{"compound": "tetragonal CuYOSe", "space_group": "P4/nmm", "method": "PBEsol", "computed direct gap E_g,dir [eV]": 1.318, "experiment": "optical gap 2.58 eV (tetragonal, powder, direct, diffuse reflection)"}